compound & system & method & R(Bi-As) in the transition-state geometry, new bond [Å] & R(C-As) in the transition-state geometry, new bond [Å] & R(Bi-C) in the transition-state geometry, bond broken [Å] & lower bound on ν$_{imag}$ at the transition state [cm⁻¹] \\
\hline
bare c(4×4)β-reconstructed GaAs(001) surface & reaction Bi(CH3)3(g) → Bi(CH3)2* + CH3* (dissociative adsorption) at the two atoms of one dimer (bare As and bare As), dimer in the middle position of its block, in-plane cell area 1.28 nm² & r2SCAN+rVV10 & 5.07 & 2.30 & 2.83 & 524 \\